DFT results

Compound	Symmetry	System	Method	Remark	Result
a-InGaZnO (In:Ga:Zn = 1:1:4)	-	O atom (bonded to 2 Ga and 2 Zn; to 2 Ga and 1 Zn without the defect; 3.47 Å from the defect) at an O vacancy (charge +2; the missing O was bonded to 4 Zn; nearest metals Zn at 1.9 Å, Zn at 2.0 Å, Zn at 2.2 Å, Zn at 2.5 Å and Zn at 3.4 Å)	HSE06 on r²SCAN geometries	such values missed their lab check; a learned potential made the glass; includes a lasting rearrangement of the glass	quadrupole coupling C_Q of ¹⁷O -3.68 MHz
cubic boron arsenide	F-43m	Mn atom occupying a B lattice site, most stable geometry for each charge state	r²SCAN	not checked against measurements	lowest principal value of the elastic dipole (positive if it expands the crystal) (charge +1, Fermi level at the valence band top) 9.9 eV; middle principal value of the elastic dipole (positive if it expands the crystal) (charge +1, Fermi level at the valence band top) 10.5 eV; highest principal value of the elastic dipole (positive if it expands the crystal) (charge +1, Fermi level at the valence band top) 20.3 eV
elementary step RuCl(CO)3* → RuCl(CO)2* + CO* on RuAl(110) with mixed Al/Ru termination	-	-	rev-vdW-DF2	this method puts whole depositions too far uphill	reaction energy (each species adsorbed separately) -0.07 eV
Hf-doped Zn2SnO4 (P4122), 12.5% Hf_Sn, 1.5×10²¹ cm⁻³	-	periodic dopants in charge state q = 0, undoped lattice parameters from r2SCAN, w/o SOC	HSE06 on r²SCAN geometries	not checked against measurements	dopant scattering potential for electrons (rms matrix element times cell volume, between states 0.81 Å⁻¹ apart and 1.69 eV from the band edge) 46 eV Å³